Computed values

r²SCAN predicts that Ti2SiN4 (space group Fd-3m) has an elastic shear modulus of 172 GPa and an elastic modulus of 426 GPa. r²SCAN predicts that Be2W2C3 (space group P63/mmc) has an elastic shear modulus of 242.6 GPa and an elastic modulus of 579 GPa. r²SCAN+U gives dimanganese trioxide (Mn2O3) (space group C2/c) an elastic shear modulus of 73 GPa and an elastic modulus of 193 GPa. r²SCAN predicts that monoclinic Cr3Te4 has an elastic shear modulus of 29 GPa and an elastic modulus of 73 GPa.